Simulation summary

crystal; symmetry; functional; remark; Ag5Cu2–Ag5Au2 mixing energy (R-3m endmembers as reference) [meV atom⁻¹]
Ag5CuAu; P2/m, monoclinic; vdW-DF; doubtful: it includes the strain energy of another functional's geometry; -15.67